Calculated properties

bare AlN(10-10) surface, F atom (in F4W; bonded to W; F-W 1.87 Å) of reacted WF6 (split into F4W (on Al and N) and 2 × F (on Al)), coverage 1.08 per nm² by r2SCAN on r2SCAN+rVV10 geometries (remark: other products may be lower) → ground-state QTAIM charge of F -0.60 e, q_Bader(F) with the core hole (hole charge included) 0.06 e, number of electrons gained by the adsorbate on core-hole formation from Bader analysis, which overestimates the charge transfer 0.48
monoclinic HfO2, nearest-neighbor F_O–F_i pair, charge 0, on the O site with 3 Hf at 2.04 to 2.14 Å, atom: F with 1 F at 2.21 Å, 3 Hf at 2.24 to 2.47 Å and 7 O at 2.36 to 2.85 Å, part of the defect by DFT (r2SCAN) → F Bader charge q (ground state) -0.80 e
a-Al2O3 with F coverage of 7.2 nm⁻², F atom (bonded to Al of the surface) of reacted XeF2 (split into Xe (with no bond to the surface) and 2 × F (on Al)), coverage 0.90 per nm² by r2SCAN on r2SCAN+rVV10 geometries (remark: one small patch, and a learned potential made the glass; the surface is metastable, as it has a lower form; other products may be lower) → ground-state QTAIM charge of F -0.85 e, q_Bader(F) with the core hole (hole charge included) 0.02 e, number of electrons gained by the adsorbate on core-hole formation from Bader analysis, which overestimates the charge transfer 0.13
β-Si3N4(0001) slab terminated by 6.0 NH2 and 6.0 NH per square nanometer of surface, F atom (bonded to N of the surface) of reacted F2 (split into FH2N (with NH2 from the slab, with no bond to the surface) and F (on Si)), coverage 0.67 per nm² by r2SCAN on r2SCAN+rVV10 geometries (remark: other products may be lower) → ground-state QTAIM charge of F -0.41 e
additional F atom in a-Mo2C, in one cell, at the most stable site, with nearby atoms Mo 2.11, Mo 2.12, Mo 2.19, Mo 2.26 Å away by DFT (r2SCAN) (remark: a learned potential made the glass) → atoms-in-molecules (AIM) net charge on the F atom -0.79 e, est. partial vol. of F 6.6 Å^3, max. displacement u_max of the host atoms (reached by Mo) 0.36 angstrom
Co(0001) (clean surface), F atom (in F4S; bonded to S; F-S 1.62 Å) of reacted SF6 (split into F4S (on Co) and 2 × F (on Co)), coverage 1.19 per nm² by r2SCAN on r2SCAN+rVV10 geometries (remark: other products may be lower) → ground-state QTAIM charge of F -0.66 e, q_Bader(F) with the core hole (hole charge included) 0.02 e, number of electrons gained by the adsorbate on core-hole formation from Bader analysis, which overestimates the charge transfer 0.74
anatase (O2Ti), nearest-neighbor F_O–V_Ti pair, charge -3, atom: F with 2 Ti at 1.96 to 1.97 Å, part of the defect by DFT (r2SCAN) → F Bader charge q (ground state) -0.73 e
Mo [Im-3m], F migration by the interstitial mechanism, at the highest saddle for diffusion in three dimensions, F next to 5 Mo by DFT (r2SCAN) → QTAIM atomic charge q(F) -0.83 e, V_Bader(F) 7.4 Å^3